Ti4TaCo (space group Cmmm, #65) / DFT-r2SCAN / unscreened intraband plasma energy: 3.40 eV / smallest eigenvalue of the unscreened plasma frequency tensor: 2.96 eV / lowest plasmon frequency: 18.08 eV / solar energy absorption of an opaque layer: 41 % / fraction of daylight transmitted by a 10-nm-thick film: 19 % / hyperbolic window width: 0.00 eV
C4H11NO3S (space group P21/c, #14) / r2SCAN+rVV10 shifted to the HSE06 gap / n(589 nm) at 29° from the a axis: 1.58 / index of refraction for b-polarized light (589 nm): 1.59 / refractive index at 30° from [001] at a wavelength of 589 nm: 1.59